Compound	Space group	Functional	Result
KBrF₆ (potassium hexafluorobromate(V))	R-3	GGA-PBE	theoretical minimum direct energy gap 3.968 eV
SnFe₄Li₃O₈	P-1	PBE+U	maximum site-projected spin moment 4.240 μ_B